DFT results

compound & space group & case & theory & remark & result \\
\hline
4H-SiC & - & H$_\text{i}$, total spin moment of 1 μB in the 0 charge state and 0 μB in the -1 charge state, with a metastable structure in the -1 charge state & HISS & one charge is never the lowest (negative U); such values missed their lab check & Franck–Condon relaxation energy in charge state 0 after a vertical transition from charge state -1 0.75 eV; Huang–Rhys factor for lattice relaxation after the charge-state change -1 → 0, evaluated in charge state 0 11; ħΩ (charge 0, 0/-1 configuration coordinate) 66 meV; Franck–Condon relaxation energy in charge state -1 after a vertical transition from charge state 0 0.84 eV; Huang–Rhys factor for lattice relaxation after the charge-state change 0 → -1, evaluated in charge state -1 11; ħΩ (charge -1, 0/-1 configuration coordinate) 73 meV \\
InGaZnO4 & P2/m & P on O's site, with its cations ordered, on the O site with 3 In + 1 Zn neighbours at a mean 2.12 Å, net spin 1 μB at charge +4 and 0 μB at charge +3 & HISS & it has rearranged away from the named sites; one charge is never the lowest (negative U); an unsure charge correction; such values missed their lab check & Franck–Condon relaxation energy in charge state +4 after a vertical transition from charge state +3 1.44 eV; Franck–Condon relaxation energy in charge state +3 after a vertical transition from charge state +4 1.17 eV \\
alpha-quartz SiO2 & P3221 & vacancy of O, net spin 1 μB at charge +1 and 0 μB at charge 0, in a metastable form at charge 0 & HISS & one charge is never the lowest (negative U); such values missed their lab check & Franck–Condon relaxation energy in charge state +1 after a vertical transition from charge state 0 1.62 eV; Huang–Rhys factor for lattice relaxation after the charge-state change 0 → +1, evaluated in charge state +1 33; ħΩ (charge +1, +1/0 configuration coordinate) 43 meV; Franck–Condon relaxation energy in charge state 0 after a vertical transition from charge state +1 1.61 eV; Huang–Rhys factor for lattice relaxation after the charge-state change +1 → 0, evaluated in charge state 0 31; ħΩ (charge 0, +1/0 configuration coordinate) 44 meV \\
diamond cubic Si & - & Mg$_\text{i}$, M$_{tot}$ = 0 μ_B at q = +2, M$_{tot}$ = 1 μ_B at q = +1 & HSE & depends on the cell's size; such values missed their lab check & Franck–Condon relaxation energy in charge state +2 after a vertical transition from charge state +1 0.01 eV; Huang–Rhys factor for lattice relaxation after the charge-state change +1 → +2, evaluated in charge state +2 0.18; ħΩ (charge +2, +2/+1 configuration coordinate) 32 meV; Franck–Condon relaxation energy in charge state +1 after a vertical transition from charge state +2 0.01 eV; Huang–Rhys factor for lattice relaxation after the charge-state change +2 → +1, evaluated in charge state +1 0.17; ħΩ (charge +1, +2/+1 configuration coordinate) 31 meV \\
monoclinic ZrO$_{2}$ & P2$_{1}$/c, monoclinic & Rh$_\text{Zr}$, M$_{tot}$ = 0 μ_B at q = -1, M$_{tot}$ = 1 μ_B at q = -2 & r²SCAN & one charge is never the lowest (negative U); such values missed their lab check & Franck–Condon relaxation energy in charge state -1 after a vertical transition from charge state -2 1.32 eV; Huang–Rhys factor for lattice relaxation after the charge-state change -2 → -1, evaluated in charge state -1 32; ħΩ (charge -1, -1/-2 configuration coordinate) 36 meV; Franck–Condon relaxation energy in charge state -2 after a vertical transition from charge state -1 0.97 eV; Huang–Rhys factor for lattice relaxation after the charge-state change -1 → -2, evaluated in charge state -2 28; ħΩ (charge -2, -1/-2 configuration coordinate) 28 meV \\
monoclinic HfO$_{2}$ & P2$_{1}$/c, monoclinic & V$_\text{Hf}$, M$_{tot}$ = 1 μ_B at q = -3, M$_{tot}$ = 0 μ_B at q = -4 & HISS & one charge is never the lowest (negative U); such values missed their lab check & Franck–Condon relaxation energy in charge state -3 after a vertical transition from charge state -4 1.58 eV; Huang–Rhys factor for lattice relaxation after the charge-state change -4 → -3, evaluated in charge state -3 47; ħΩ (charge -3, -3/-4 configuration coordinate) 30 meV; Franck–Condon relaxation energy in charge state -4 after a vertical transition from charge state -3 1.75 eV; Huang–Rhys factor for lattice relaxation after the charge-state change -3 → -4, evaluated in charge state -4 50; ħΩ (charge -4, -3/-4 configuration coordinate) 31 meV \\
α-Al2O3 & R-3c & Ir on Al's site, net spin 2 μB at charge +2 and 1 μB at charge +1 & DD-r2SCAN & such values missed their lab check & Franck–Condon relaxation energy in charge state +2 after a vertical transition from charge state +1 1.05 eV; Huang–Rhys factor for lattice relaxation after the charge-state change +1 → +2, evaluated in charge state +2 13; ħΩ (charge +2, +2/+1 configuration coordinate) 72 meV; Franck–Condon relaxation energy in charge state +1 after a vertical transition from charge state +2 1.10 eV; Huang–Rhys factor for lattice relaxation after the charge-state change +2 → +1, evaluated in charge state +1 14; ħΩ (charge +1, +2/+1 configuration coordinate) 71 meV \\
β-Si$_{3}$N$_{4}$ & - & Fe$_\text{i}$, M$_{tot}$ = 3 μ_B at q = +1, M$_{tot}$ = 2 μ_B at q = 0 & r²SCAN & such values missed their lab check & Franck–Condon relaxation energy in charge state +1 after a vertical transition from charge state 0 0.51 eV; Huang–Rhys factor for lattice relaxation after the charge-state change 0 → +1, evaluated in charge state +1 5.8; ħΩ (charge +1, +1/0 configuration coordinate) 73 meV; Franck–Condon relaxation energy in charge state 0 after a vertical transition from charge state +1 0.48 eV; Huang–Rhys factor for lattice relaxation after the charge-state change +1 → 0, evaluated in charge state 0 5.6; ħΩ (charge 0, +1/0 configuration coordinate) 69 meV \\